Computed values

GGA-PBEsol run on orthorhombic Nb1 Ta5 W6(001) surface [Immm], 6.8 Å film finished: surface energy = 3.3 J/m²
GGA-PBEsol run on monoclinic In1 Y8 Zn2(110) surface [C2/m], 4.8 Å film finished: surface energy = 1.1 J/m²
vdW-DF2 run on rhombohedral Ag1 La3 Pd2(112̄0) surface [R3̄c], 11.5 Å film (remark: doubtful: it includes the strain energy of another functional's geometry) finished: surface energy = 0.8 J/m²
HSE run on rhombohedral In1 N1 Ti2(112̄0) surface [R3m], 7.6 Å film (remark: doubtful: it includes the strain energy of another functional's geometry) finished: surface energy = 1.9 J/m²
PET-OMat-S (machine-learned potential) run on monoclinic Ga4 Pt2 Y3(001) surface [C2/m], 15.4 Å film finished: surface energy = 1.0 J/m²
r²SCAN run on trigonal Al1 Mn2 O6(101̄0) surface [P3̄1m], 12.2 Å film finished: surface energy = 2.1 J/m²
BEEF-vdW run on orthorhombic As1 Li1 Sr1(010) surface [Pnma], 4.5 Å film (remark: doubtful: it includes the strain energy of another functional's geometry) finished: surface energy = 0.8 J/m²
GGA-PBEsol run on HfNb2TiO8 [Cmm2], (010) surface, 10.1 Å film (remark: doubtful: the cells may differ in a second way, such as a distortion that only some of them made, so their differences needn't come from the stated change) finished: surface energy = 0.8 J/m²
GGA-PBEsol run on CaRuB [P4/nmm], (100) surface, 9.9 Å film finished: surface energy = 1.5 J/m²
PET-OMat-S (machine-learned potential) run on Sc5IrPt4 [P4/mmm], (110) surface, 9.3 Å film finished: surface energy = 1.2 J/m²
r²SCAN run on orthorhombic Al1 V3(010) surface [Cmmm], 6.4 Å film finished: surface energy = 2.2 J/m²
r²SCAN+rVV10 run on Sr2Pd2Al [Fdd2], (100) surface, 7.7 Å film (remark: doubtful: it includes the strain energy of another functional's geometry) finished: surface energy = 1.0 J/m²
r²SCAN+SOC run on monoclinic In1 N1 Ti3(010) surface [C2/m], 6.2 Å film (remark: doubtful: it includes the strain energy of another functional's geometry) finished: surface energy = 1.7 J/m²
PET-OMAD-S (machine-learned potential) run on Mo2C [P-31m], (10-10) surface, 18.0 Å film finished: surface energy = 3.3 J/m²
GGA-PBEsol run on In2Ga2N3As [P3m1], (11-20) surface, 5.3 Å film finished: surface energy = 0.9 J/m²
SOGGA run on CaZn3Al [I4mm], (100) surface, 10.4 Å film (remark: doubtful: it includes the strain energy of another functional's geometry) finished: surface energy = 1.1 J/m²
HSE run on hexagonal Co1 Cu1 Ru2(112̄0) surface [P6̄m2], 6.5 Å film (remark: doubtful: it includes the strain energy of another functional's geometry) finished: surface energy = 1.8 J/m²
GGA-PBEsol run on trigonal In3 Ni2(112̄0) surface [P3̄m1], 8.7 Å film finished: surface energy = 1.1 J/m²
r²SCAN+D4 run on sellaite (MgF₂), (100) face, 13.9 Å film finished: surface energy = 1.0 J/m²
MACE-MPA-0 (machine-learned potential) run on hexagonal Cr1 Rh2(101̄0) surface [P6̄2m], 6.1 Å film finished: surface energy = 2.0 J/m²
GGA-PBEsol run on tetragonal Ru1 Ta5(110) surface [P4/mmm], 6.8 Å film finished: surface energy = 2.9 J/m²
LDA run on tetragonal Br2 Zn1(110) surface [I4̄2d], 10.2 Å film (remark: doubtful: it includes the strain energy of another functional's geometry) finished: surface energy = 0.4 J/m²
LDA run on monoclinic Ir1 Zn1 Zr2(100) surface [P2₁/m], 10.1 Å film (remark: doubtful: it includes the strain energy of another functional's geometry) finished: surface energy = 2.0 J/m²
r²SCAN run on cubic Cs2 F6 K1 Ni1(110) surface [Fm3̄m], 6.3 Å film (remark: doubtful: the reference from which the result counts may be unsound) finished: surface energy = 0.2 J/m²